Computed values

Calculations on Ti substituting for Mo in scheelite-type SrMoO4 (I41/a) (1 in 4) with DFT (r2SCAN) yield a total spin moment m<sub>s</sub> of the cell of 2 Bohr magnetons.
With DFT (LDA), we obtain for a V<sub>Ga</sub><sup>×</sup> center (site 1 of 3) in Al2 Ga3 N2 P3 (Cm) (supercell of 30 atoms) a total spin moment m<sub>s</sub> of the cell of 0.996 Bohr magnetons and a maximum local spin moment of 0.430 Bohr magnetons.